[DFT-r2SCAN] Nb5Si3 (I4/mcm, tetragonal), He at an interstitial site: binding energy for single-He insertion = -3.61 eV, relaxation volume of one He interstitial = 6.7 Å3, change in total magnetic moment of the cell on adding one He atom = 0.00 Bohr magnetons
[DFT-r2SCAN] Sn2Nb4MgSi (I4/mcm, tetragonal), He at an interstitial site: binding energy for single-He insertion = -2.72 eV, relaxation volume of one He interstitial = 7.8 Å3, change in total magnetic moment of the cell on adding one He atom = 0.00 Bohr magnetons